First-principles data

ordered SiTe1.5S0.5 in P1 / r2SCAN+D3(BJ) / volume 33.0 Å³/atom
Pt2CuIn in P4/mmm / PET-OMat-S (machine-learned potential) / volume 15.8 Å³/atom